Computed values

- magnesium molybdenum oxide (MgMo$_2$O$_4$) [Fd$\bar{3}$m]: r2SCAN+DMFT at 600 K magnetic-ion share of the DOS at whichever edge of that gap has the smaller share 0.00 %